According to r2SCAN+rVV10, from the optical spectrum, Li3Y4MgSn4Bi4 in P-42m has a Drude plasma energy ħω_p of 3.93 eV. At the DFT-r2SCAN level, Zr10Al9C16 in P63/mmc shows a net magnetic moment μ of 0.00 μ_B/atom. At the AMSET without the carriers' screening of phonons (r2SCAN's bands fitted to HSE06's, with spin-orbit coupling) level, Cu4CdZnO8 in I-4m2 shows an n-type carrier mobility at 900 K computed with AMSET of 4 cm2/V·s, a peak n-type thermoelectric power factor S²σ at 900 K from AMSET of 16.1 μW/(cm K²), an n-type Seebeck coefficient S (10¹⁹ cm⁻³, 900 K, AMSET) of -563 μV/K, a peak n-type ZT at 900 K with an assumed lattice thermal conductivity of 0.86, an AMSET-calculated n-type mobility at 900 K along the axis with the second-highest mobility of 5 cm2/V·s and a polar optical phonon scattering rate of electrons in the pure crystal at 900 K of 344.2 per ps. According to DFT-HSE06, MgSi4C4 in P63/mmc has a calculated smallest direct gap of 3.37 eV and a crystallographic density D_x of 3.16 g/cm^3.